{"formula": "gaseous SiH3(CF3)", "case": "name: (trifluoromethyl)silane", "xc": "B2GP-PLYP-D3(BJ)//ωB97X-D3(BJ)", "remark": "not checked against measurements; the ion is at best metastable", "IP_ad [eV]": 10.81, "negative-ion vertical detachment energy [eV]": 1.32}